Computed values

r²SCAN run on titanium copper oxide Ti₃Cu₂O [P4₁32] finished: mean atomic volume = 13 A^3/atom